| Crystal | Space group | Case | Functional | Remark | Result |
|---|---|---|---|---|---|
| PdNi$_{3}$Fe$_{2}$ | #123 | - | PBEsol+SOC | - | density of states within about 0.2 eV of the Fermi energy 0.906 states/eV per atom; highest spin moment of any atom 2.631 μB; largest single-atom μ$_{orb}$ (magnitude) 0.056 μB |
| Cu$_{2}$GeS$_{3}$ | #44 | [010] axis strained uniaxially by -2.25% | r2SCAN | - | density of states within about 0.2 eV of the Fermi energy 0.070 states/eV per atom; strain-induced change in total energy 3.305 meV/atom; σ$_{uniaxial}$ (tensile > 0) -2.524 GPa |
| cubic Laves phase Co$_{2}$Ta | - | - | r²SCAN+rVV10 | - | density of states within about 0.2 eV of the Fermi energy 0.777 states/eV per atom; DOS spin polarization near E$_{F}$ 25.13 %; highest spin moment of any atom 1.491 μB |
| CaAuHg3 | I4mm | on the lattice of CaAuZn3 | r2SCAN | - | density of states within about 0.2 eV of the Fermi energy 0.383 states/eV per atom |
| V$_{3}$HfN$_{4}$ | #25 | keeping the HfNb$_{3}$N$_{4}$ lattice | MS0 | - | density of states within about 0.2 eV of the Fermi energy 0.366 states/eV per atom; DOS spin polarization near E$_{F}$ 44.22 %; highest spin moment of any atom 1.867 μB |
| Co$_{2}$Y$_{2}$CSi$_{2}$ | #12 | P = 1.5 GPa | r2SCAN | - | density of states within about 0.2 eV of the Fermi energy 0.557 states/eV per atom |
| GaRh$_{6}$Hf | #123 | - | r2SCAN | - | density of states within about 0.2 eV of the Fermi energy 0.761 states/eV per atom |
| HfSeTe | #156 | [11$\bar{2}$0] axis strained uniaxially by +1.2% | optB88-vdW | - | density of states within about 0.2 eV of the Fermi energy 0.192 states/eV per atom |
| Y$_{4}$SiGeS$_{2}$ | #119 | - | rev-vdW-DF2 | doubtful: the average over energy may be far from the value at the Fermi level itself, and can even change the other way | density of states within about 0.2 eV of the Fermi energy 0.218 states/eV per atom |
| Nb3VZn2C2 | P3m1 | - | TPSS | - | density of states within about 0.2 eV of the Fermi energy 0.455 states/eV per atom |
| GaIr$_{2}$Zr | #139 | keeping the TiIr$_{2}$Ga lattice | r²SCAN+SOC | - | density of states within about 0.2 eV of the Fermi energy 0.219 states/eV per atom; mean Fermi speed 8.653 10⁵ m/s |
| Pt$_{2}$HfSi$_{2}$ | #139 | - | TM | - | density of states within about 0.2 eV of the Fermi energy 0.570 states/eV per atom |
| Al$_{2}$V$_{2}$Zr | #127 | keeping the ZrTi$_{2}$Al$_{2}$ lattice | LDA | - | density of states within about 0.2 eV of the Fermi energy 1.050 states/eV per atom |
| NbW | #131 | - | SCAN+rVV10 | - | density of states within about 0.2 eV of the Fermi energy 0.882 states/eV per atom |
| Mg2Pt5Cu | I4/mmm | - | rMS-RPBEl | - | density of states within about 0.2 eV of the Fermi energy 0.587 states/eV per atom |
| TiCo2Al2 | I4/mmm | - | optB86b-vdW | - | density of states within about 0.2 eV of the Fermi energy 0.903 states/eV per atom; DOS spin polarization near E$_{F}$ -22.66 %; highest spin moment of any atom 1.261 μB |
| La6MnZnN2 | I4/mmm | +1.2% biaxial strain in the (110) plane | PBEsol | - | density of states within about 0.2 eV of the Fermi energy 0.995 states/eV per atom; DOS spin polarization near E$_{F}$ -8.44 %; highest spin moment of any atom 3.817 μB; strain-induced change in total energy 2.097 meV/atom; average in-plane stress (tensile positive) 1.124 GPa |
| TlAuBa$_{2}$O$_{4}$ | #123 | keeping the Ba$_{2}$AuInO$_{4}$ lattice | SCAN | - | density of states within about 0.2 eV of the Fermi energy 0.033 states/eV per atom |
| rocksalt LaO | - | biaxially strained by +1.5% in the (001) plane | rVV10 | - | density of states within about 0.2 eV of the Fermi energy 0.562 states/eV per atom; mean Fermi speed 6.398 10⁵ m/s; strain-induced change in total energy 6.002 meV/atom; average in-plane stress (tensile positive) 3.690 GPa |
| Au$_{2}$Zr$_{3}$Ti$_{3}$ | #155 | - | r²SCAN+rVV10 | - | density of states within about 0.2 eV of the Fermi energy 0.881 states/eV per atom |
| Ga$_{2}$AlAsBi$_{2}$ | #156 | - | HSE06 | - | density of states within about 0.2 eV of the Fermi energy 0.042 states/eV per atom |
| ZrHfO | #156 | strained +3.6% in shear between [0001] and [1$\bar{1}$00] | OFR2 | - | density of states within about 0.2 eV of the Fermi energy 0.271 states/eV per atom; mean Fermi speed 5.678 10⁵ m/s |
| Au$_{2}$CaGe$_{2}$ | #139 | - | r²SCAN-L | - | density of states within about 0.2 eV of the Fermi energy 0.305 states/eV per atom |
| Ge$_{3}$S$_{2}$Se$_{3}$Te | #156 | - | rVV10 | - | density of states within about 0.2 eV of the Fermi energy 0.338 states/eV per atom |
| NiSc$_{2}$Mg$_{2}$ | #139 | +2% biaxial strain parallel to (001), zero out-of-plane strain | LDA | - | density of states within about 0.2 eV of the Fermi energy 0.552 states/eV per atom; strain-induced change in total energy 6.914 meV/atom; average in-plane stress (tensile positive) 3.021 GPa |
| Al$_{3}$Mn$_{4}$Si | #123 | biaxially strained by +1.5% in the (001) plane | PBEsol | - | density of states within about 0.2 eV of the Fermi energy 0.838 states/eV per atom; DOS spin polarization near E$_{F}$ -73.72 %; highest spin moment of any atom 1.964 μB; strain-induced change in total energy 1.795 meV/atom; average in-plane stress (tensile positive) 1.657 GPa |
| Ag$_{4}$CaP$_{2}$ | #65 | - | HSE06 | - | density of states within about 0.2 eV of the Fermi energy 0.191 states/eV per atom; Hill shear modulus 28.90 GPa; Young's modulus (Voigt–Reuss–Hill average) 77.51 GPa; Poisson's ratio from the Hill-averaged bulk and shear moduli 0.341; polycrystalline longitudinal sound velocity 4.191 km s⁻¹; transverse acoustic velocity v$_{T}$ in polycrystalline form 2.058 km s⁻¹ |
| Mo$_{2}$V$_{3}$ | #139 | keeping the Ti$_{3}$Mo$_{2}$ lattice | vdW-DF3-opt1 | - | density of states within about 0.2 eV of the Fermi energy 1.126 states/eV per atom |
| SnGaAu | #216 | keeping the NiGaSn lattice | vdW-DF3-opt1 | - | density of states within about 0.2 eV of the Fermi energy 0.257 states/eV per atom; mean Fermi speed 11.24 10⁵ m/s |
| Sn$_{3}$Ge$_{2}$Si$_{3}$ | #156 | - | r²SCAN+rVV10 | - | density of states within about 0.2 eV of the Fermi energy 0.150 states/eV per atom |
| Fe | #225 | P = 2.5 GPa | vdW-DF2 | doubtful | density of states within about 0.2 eV of the Fermi energy 1.896 states/eV per atom; mean Fermi speed 3.397 10⁵ m/s |
| HfTaTi2N4 | I4/mmm | on the lattice of HfZrTi2N4 | PBEsol | - | density of states within about 0.2 eV of the Fermi energy 0.443 states/eV per atom |